Calculations on ordered PtS0.5Se1.5 (Pm) with rVV10 yield a density of states within about 0.4 eV of the Fermi level of 0.270 states/eV per atom.

With r2SCAN, we obtain for Pb_Ag in La3Ag2Al7 (R-3m) (1 out of 8) a density of states within about 0.4 eV of the Fermi level of 0.361 states/eV per atom.

With PBEsol, we obtain for neutral v_O (site 3 of 3) in Sr3Ta2O7 (I4/mmm) (cell size N_atoms = 24) a density of states within about 0.4 eV of the Fermi level of 0.324 states/eV per atom.

Calculations on WPt6Ni (P4/mmm) with HSE06 yield a density of states within about 0.4 eV of the Fermi level of 0.454 states/eV per atom, a spin polarisation near the Fermi level of -17.05 % and a largest spin moment on one atom of 1.025 μB.

With r2SCAN, we obtain for neutral La_i in CaLa3Te4 (P6_3/mmc) (cell size N_atoms = 64) a density of states within about 0.4 eV of the Fermi level of 0.624 states/eV per atom.

With optPBE-vdW, we obtain for In substituting for Au (site 3 of 4) in Au4Ga3Sb3 (P3m1) (1 in 12) a density of states within about 0.4 eV of the Fermi level of 0.388 states/eV per atom.

Calculations on TaW2Mo (P4/mmm) with PBEsol yield a density of states within about 0.4 eV of the Fermi level of 0.432 states/eV per atom.

With HSE06, we obtain for a neutral Ca vacancy in Ca2Cu3AlGe4 (P-4m2) (30-atom cell) a density of states within about 0.4 eV of the Fermi level of 0.252 states/eV per atom.